Simulation summary

Compound; Symmetry; System; Theory; Remark; Result
B-ditantalum pentoxide; -; Agᵢ center, best-case growth conditions for incorporation, μ_Ag = 0 eV with the elemental standard state as zero; r2SCAN with HSE06 band edges; "a lower state may be missing; not checked against measurements"; "formation energy at the VBM for charge state +3 -3.31 eV; formation energy at the VBM for charge state +2 -2.16 eV; formation energy at the VBM for charge state +1 -0.77 eV; E_form (EF at midgap) 1.60 eV"
gaseous C6H5Br; -; name: bromobenzene; ωB97M-V without VV10//ωB97X-D3(BJ); -; "dipole moment μ 1.72 D; mean static electronic polarisability 13.6 Å^3"
gas-phase reaction Zr(nPr)Cl3 → ZrHCl3 + propene; -; -; r2SCAN-D4//PBE0-D3(BJ); "not checked against measurements; the saddle lies below the separated products"; HTS − H_reactants at 298 K, single step 104.8 kJ/mol
gaseous SbOF; -; name: fluorooxoantimony; binary-encounter-Bethe (BEB) theory on Hartree-Fock orbitals with an ωB97M-V threshold; not checked against measurements; "maximum total electron-impact ionization cross section 6.11 Å²; energy of the electron-impact ionisation cross-section maximum 86 eV"
Al₂O₃ on InGa₃Zn₂O₈ (both amorphous); -; "O atom (bonded to 1 Al at 1.84 Å and 2 In at 2.09 to 2.17 Å; 1.9 Å into the amorphous InGa3Zn2O8 from the interface) in a stack"; r2SCAN ΔSCF on HSE06 geometries; "atoms' shifts narrowly missed their lab check; one small model of the interface"; O 1s core-electron binding energy shift (ΔCEBE), with the a-InGa₃Zn₂O₈ interior average set to zero -0.81 eV
amorphous InGaZnO4 of low density (5.53 g/cm³); -; "O atom (neighbours Ga at 1.98 Å (which has 5 O), Zn at 2.03 Å (4 O), Zn at 2.07 Å (4 O), In at 2.17 Å (6 O); 2.48 Å from the defect) at interstitial H (charge 0; as H on metal; nearest metals Zn at 1.7 Å, Zn at 1.7 Å, Ga at 3.0 Å, Zn at 3.3 Å and In at 3.4 Å)"; r2SCAN meta-GGA; "a learned potential made the glass; the structure isn't a minimum in HSE06; this form is never the stable one in HSE06"; "isotropic component of the ¹⁷O hyperfine tensor -37.6 MHz; principal value of A(¹⁷O) with the smallest magnitude -19.7 MHz; principal ¹⁷O hyperfine coupling constant of intermediate magnitude -20.0 MHz; largest-magnitude principal value of the ¹⁷O hyperfine tensor -73.2 MHz"
HfCp(NMe2)3 adsorbed on bare θ-TaN(0001), ending in Ta; -; molecular adsorbate, areal density 1.12 nm⁻²; vdW-DF2; "the same calculation in r2SCAN+rVV10 missed its lab check; the surface is metastable, as it has a lower form"; adsorption energy (negative if bound) -1.57 eV
CH₂CNH(ads) → CH₂CN(ads) + H(ads) on the Cu(111) surface; -; -; harmonic transition-state theory on RPBE//rev-vdW-DF2; the reactant is unbound in this method, so this means little; "log₁₀ of the forward rate constant kf (s⁻¹) at 200 °C 10.8; log₁₀ of the forward rate constant kf (s⁻¹) at 300 °C 11.5; log₁₀ of the forward rate constant kf (s⁻¹) at 400 °C 12.0"
InP; F-43m; interstitial Li at the In core of the Lomer edge dislocation, Burgers vector 1/2⟨110⟩, line along ⟨110⟩, glide plane (001), core structure: 5/7 ring, one defect per 16.7 Å of line; HSE06 on r2SCAN geometries; "not checked against measurements; the crystal between the cell's cores is strongly sheared"; "ground-state charge of the core-segregated defect with EF at the middle of the band gap 1 e; stable q (bulk site, EF − EV = Eg/2) 1 e"
bare (001)-oriented monoclinic WO₃ surface; -; ordered monolayer of the phosphonic acid C10H6F17O3P (R-PO(OH)2 → RPO3H* + H*, R = 1H,1H,2H,2H-perfluorodecyl, H* on a surface anion); BEEF-vdW on rev-vdW-DF2 geometries; "not checked against measurements; a small difference, which magnifies errors; at one density or more, protons moved, so the layer isn't quite the equation's product"; grafting energy per additional molecule between grafting densities of 1.84 and 3.69 nm⁻² (negative = favourable) -2.2 eV
the gas-phase dissociative electron attachment e⁻ + InCl(OtBu) → InCl + OtBu⁻; -; -; ωB97M-V//ωB97X-D3(BJ); not checked against measurements; thermodynamic energy threshold E_thr at 0 K -0.63 eV
gas-phase reaction in which HCl adds oxidatively to the acetylacetonato complex Ir(acac)(CO)₂ to produce IrH(acac)Cl(CO)₂; -; acac: acetylacetonate; r2SCAN-D4//ωB97X-D3(BJ); the same calculation in ωB97M-V missed its lab check on activation energies; activation enthalpy at 298 K relative to the separated reactants on the singlet surface 53.8 kJ/mol
polar orthorhombic (Pca21) HfO2 with Nb on 6.25% of the cation sites and N on 3.12% of the anion sites; -; stress-free, one quasi-random Hf30Nb2O62N2 cell, single domain, axis 1 the long one and 3 along the polarization as counted from fluorite; r2SCAN+rVV10; not checked against measurements; "piezoelectric tensor component d33 -1.7 pm/V; piezoelectric tensor component d31 -3.5 pm/V; piezoelectric tensor component d32 -2.2 pm/V; piezoelectric tensor component d15 -3.3 pm/V; piezoelectric tensor component d24 7.4 pm/V; piezoelectric strain coefficient d33,f of a laterally clamped film, along c -3.38 pm/V"
interstitial Pt in amorphous Ta₅₀Si₂₀N₃₀; -; initial guess: largest voids, structure relaxed, mean across sites; r2SCAN meta-GGA; a learned potential made the glass; "Bader charge of Pt at the transition state of the easiest hop -1.54 e; atoms-in-molecules (AIM) volume of Pt at the saddle of the easiest diffusion jump 21.9 Å^3; local magnetic moment of Pt at the transition state of the lowest-barrier jump 0.0 μB; minimum Pt–neighbour separation at the saddle point of the most facile hop 2.25 Å"
rock salt magnesium monoxide; -; P_O center, charge-neutral, 1 unpaired spin; r2SCAN + T-matrix and Boltzmann transport; "this method missed its lab check; leaves out scattering by the defect's spin or reorientation; the change in the bonds probably reaches beyond the atoms calculated"; "critical defect density nc for a 10% loss of lattice thermal conductivity (LTC) at 300 K 1.3e+19 cm^-3; critical defect density nc for a 50% loss of lattice thermal conductivity (LTC) at 300 K 1.9e+20 cm^-3"
gas-phase reaction [ZnF2]2 → 2 ZnF2; -; -; a collision-limit estimate on ωB97M-V//PBE0-D3(BJ); not checked against measurements; "log₁₀ of the upper-bound high-pressure-limit rate coefficient in s⁻¹ at 200 °C 2.6; log₁₀ of the upper-bound high-pressure-limit rate coefficient in s⁻¹ at 300 °C 5.0; log₁₀ of the upper-bound high-pressure-limit rate coefficient in s⁻¹ at 400 °C 6.7"
the aqueous half-reaction [MoO2F4]²⁻ + e⁻ ⇌ [MoO2F4]³⁻; -; -; PBE0-D3(BJ)/SMD//B3LYP-D4 with no outer waters and a literature proton hydration energy; "the same calculation in ωB97M-V/SMD missed its lab check; the method's mean absolute error on like measurements is 0.38 V"; E° vs SHE -1.28 V
interstitial H in amorphous Ga-Zn oxide (Ga:Zn = 1:2); -; -; DD-PBE0; "a learned potential made the glass; the activation energy is too high, to judge by measurements"; standard deviation among samples of the long-range migration barrier measured from the deepest site, charge +1 0.14 eV
diamond cubic elemental silicon; -; Cd_Si center, charge -1, spin 1/2, about Cs symmetry, nucleus: Si with 4 Si at 2.35 to 2.36 Å, 3.72 Å from the atom with the most spin; DD-PBE0 on HSE06 geometries; sensitive to the k-mesh; net unpaired spin inside the atomic Voronoi polyhedron 0.030 electrons
Si₄O₅N₂ layer on the (001) surface of silicon; -; "O vacancy (charge 0; 2.7 Å into the amorphous Si4O5N2 from the interface; nearest its centre are Si at 1.3 Å, Si at 1.4 Å and O at 2.4 Å) in a stack"; PBEsol on HSE06 geometries; "atoms' shifts narrowly missed their lab check; one small model of the interface"; "defect-induced initial-state N 1s CLS of a single atom at 2.7 Å from the centre of the defect 0.10 eV; defect-induced initial-state O 1s CLS of a single atom at 3.2 Å from the centre of the defect 0.04 eV; defect-induced Si 2p core-level binding energy shift (initial-state approximation, mean of 2 atoms at 3.6 Å from the defect centre) 0.01 eV; defect-induced O 1s core-level binding energy shift (initial-state approximation, mean of 2 atoms at 3.7 Å from the defect centre, lower-valued of 2 groups there) -0.05 eV; defect-induced initial-state O 1s binding-energy shift for one atom 3.7 Å from the defect center (higher-valued of 2 site types at that distance) -0.01 eV; defect-induced initial-state Si 2p CLS of a single atom at 3.7 Å from the centre of the defect 0.10 eV"
polar orthorhombic HfO₂ (space group Pca2₁); -; ε_biax = -2%, (001) film, monodomain, axes: 1 long, 3 along P (P = 0 in fluorite); DFT-LDA; not checked against measurements; "e33 -0.92 C m⁻²; e31 -0.77 C m⁻²; e32 -1.42 C m⁻²; e15 0.01 C m⁻²; e24 0.85 C m⁻²"
protonolysis reaction Al(C₂H₅)₃(g) + CH₃OH(g) → Al(C₂H₅)₂(CH₃O)(g) + C₂H₆(g); -; -; ωB97X-D3(BJ); -; "ΔSr(T = 298 K, P = 1 bar) -6.8 J/(mol K); ΔZPE_rxn 4.0 kJ/mol"
Si2N2O; Cmc21; vacancy of Si, charge -1, spin 1/2, about C1 symmetry, nucleus: Si with 2 O at 1.66 to 1.81 Å and 3 N at 1.81 to 2.01 Å, part of the defect, 3.55 Å from the atom with the most spin; PBEsol on HSE06 geometries; "this charge is never the stable one; the isotropic part lacks core polarization"; "A_iso(²⁹Si) 2.43 MHz; axial spin-dipolar term b of the ²⁹Si A-tensor (A∥ = a_iso + 2b) -0.23 MHz"
a-In–Ga–Zn–O with cation ratio In:Ga:Zn = 10:1:1; -; "O atom (neighbours Ga at 1.81 Å (which has 4 O), In at 2.18 Å (7 O), In at 2.21 Å (6 O), In at 2.63 Å (5 O); 2.59 Å from the defect) at interstitial H (charge -1; as H on metal; nearest metals In at 1.9 Å, In at 2.0 Å, Ga at 2.8 Å, Ga at 3.0 Å and In at 3.1 Å)"; LAK ΔSCF on r2SCAN geometries; "not checked against measurements; a learned potential made the glass; usually not the lowest form at this charge; without the cell's charged background, about 0.2 eV higher per unit of positive charge"; O 1s binding energy relative to the average for oxygen in the defect-free film 0.10 eV
gas-phase dissociative electron attachment e⁻ + AsH2(NEtMe) → AsH(NEtMe)⁻ + H; -; -; CCSD(T)//ωB97X-D3(BJ); not checked against measurements; thermodynamic energy threshold E_thr at 0 K 1.85 eV
bixbyite yttrium sesquioxide; -; V_Y-Si_Y associate, charge -2, C1 symmetry, local vibrational mode: the highest of 4, mainly a stretch of O-Si; r2SCAN meta-GGA; -; "modal KE fraction (O neighbour, 1.64 Å from defect Si) 0.51; fractional contribution of the defect's silicon atom to the kinetic energy of the mode 0.44; angle between ⟨111⟩ and the displacement of the defect Si atom 6 deg"
perovskite SrHfO3 with 1 Sc for Hf and 1 Ta for Hf in 8 formula units; -; lowest arrangement found, stress-free, space group P-1, pseudocubic axes a ≤ b ≤ c, single domain at 0 K and fixed strain; r2SCAN+rVV10 with PBEsol's Born charges and ε∞; not checked against measurements; "ΔD/(ε0 ΔE) along b between E = ±1 MV/cm 30.8; induced dielectric polarization P_ind (E ∥ b, 1 MV/cm) 2.64 μC cm⁻²; energy stored per unit volume in a 1 MV/cm field parallel to b 1.32 J/cm³"
fcc Rh(100) with a thin SiO₂ capping layer generated by melt-quench; -; layer atom density 39 per nm², sample mean (N = 2), simulation cell area 116 Å²; r2SCAN meta-GGA; "not checked against measurements; a learned potential made the layer"; "share of surface-reflected electrons that conserve k∥ 0.33; probability of electron reflection into another band 0.48"
slab model of the monoclinic ZrO₂ (-111) surface (P21/c, free-standing, 5 cation layers); -; adsorbate-free (1 × 2) surface unit cell; PBEsol on r2SCAN+rVV10 geometries; not checked against measurements; "surface formation energy (mean of both faces) 1.08 J m⁻²; energy with respect to the bulk monoclinic (P21/c) phase 299.6 meV per cation; unsigned vacuum potential jump ΔV_vac between opposite faces 0.00 eV"
gas-phase reaction HfCp2(OiPr)2 → HfCp2H(OiPr) + Me2CO; -; -; transition-state theory on ωB97M-V//PBE0-D3(BJ); not checked against measurements; "common logarithm of the unimolecular rate coefficient in the high-pressure limit (s⁻¹), 200 °C -10.6; common logarithm of the unimolecular rate coefficient in the high-pressure limit (s⁻¹), 300 °C -6.4; common logarithm of the unimolecular rate coefficient in the high-pressure limit (s⁻¹), 400 °C -3.5"
face-centered cubic iridium; -; V_Ir-Co_Ir associate, lowest-energy state along the hop path; r2SCAN meta-GGA; -; "solute local moment 2.0 μB; total magnetization change on defect formation 2.4 μB"
MoCl₄ + CH₃ → MoCl₃ + CH₃Cl (abstraction, gas phase); -; -; r2SCAN-D4//ωB97X-D3(BJ); the same calculation in ωB97M-V missed its lab check on transition metals' reaction enthalpies; enthalpy of reaction at 298 K 15.9 kJ/mol